orthorhombic Ba(OH)Br (space group Pnma) by r2SCAN → bulk modulus K 25 GPa
tetragonal Th2SnN2 (space group I4/mmm) by r2SCAN → ρ 8.62 g cm⁻³, energy relative to the most stable decomposition products 7 meV atom⁻¹, atomisation energy per atom 6.49 eV atom⁻¹, D(E_F) 0.50 per eV per atom
orthorhombic Ba2MnTe3 (space group Pnma) by r²SCANh → theoretical band gap including spin-orbit coupling 2.08 eV, ρ 5.29 g cm⁻³, energy relative to the most stable decomposition products -11 meV atom⁻¹
ZnW2O6 (space group Pmn21) by r²SCAN+U → ρ 8.41 g cm⁻³, energy relative to the most stable decomposition products 115 meV atom⁻¹
Mn3Ni5 (space group Cmmm) by r²SCAN+rVV10 → magnetic moment per atom 0.74 μB per atom
orthorhombic VCr2C2 (space group Cmc2_1) by PBEsol → ρ 6.65 g cm⁻³, energy relative to the most stable decomposition products 39 meV atom⁻¹, D(E_F) 0.80 per eV per atom
orthorhombic Cs2NaSb (space group Cmcm) by r²SCAN+rVV10 → ρ 3.63 g cm⁻³, energy relative to the most stable decomposition products 18 meV atom⁻¹, atomisation energy per atom 1.93 eV atom⁻¹
orthorhombic ZrCr2(021) (space group Cmcm) by r2SCAN → surface energy 1.93 J/m2
orthorhombic BiMn2O2(PO4) (space group Pnma) by r²SCAN+U → magnetic moment per atom 0.00 μB per atom
tetragonal Cu2BeSnSe4 (space group I-4) by r2SCAN → volume 21.5 Å3/atom
ullmannite-type PdSbS(100) (space group P2_13) by r2SCAN → electron work function 4.93 eV
cubic Mg3InN (space group Pm-3m) by the RPA on formation and cohesion (on r²SCAN's orbitals) (remark: from fcc In) → ΔE_f^RPA -0.39 eV atom⁻¹